cubic CeAl2 intermetallic in Fd-3m, No. 227; DFT (PBE); effective isotropic shear modulus μ 49.6 GPa; aggregate Young's modulus 121 GPa; isotropic Poisson's ratio 0.221; elastic stiffness c11 155 GPa; elastic stiffness c12 30.9 GPa; elastic stiffness c13 30.9 GPa; vs experiment: Poisson's ratio = 0.168
braunite Mn7SiO12; r2SCANh; effective isotropic shear modulus μ 75.5 GPa; aggregate Young's modulus 201 GPa; isotropic Poisson's ratio 0.328; elastic stiffness c11 291 GPa; elastic stiffness c12 138 GPa; elastic stiffness c13 143 GPa